3C-SiC (space group F-43m), Cu on Si's site, 3C polytype, charge -1, spin 1, about C3v symmetry, nucleus: Si with 4 C at 1.84 to 1.90 Å, 3.13 Å from the atom with the most spin, mean of 3 alike by PBEsol on HSE06 geometries (remark: the isotropic part lacks core polarization) -> ²⁹Si a_iso 6.36 MHz, ²⁹Si anisotropic hyperfine parameter b (with A∥ = a + 2b) 0.14 MHz
diamond cubic Si, complex of a substitutional carbon atom and a substitutional bismuth atom, charge 0, spin 1/2, about C3v symmetry, nucleus: Si with 4 Si at 2.33 to 2.36 Å, 6.46 Å from the atom with the most spin, mean of 3 alike by HSE (remark: the isotropic part lacks core polarization) -> ²⁹Si a_iso -3.88 MHz, ²⁹Si anisotropic hyperfine parameter b (with A∥ = a + 2b) -0.81 MHz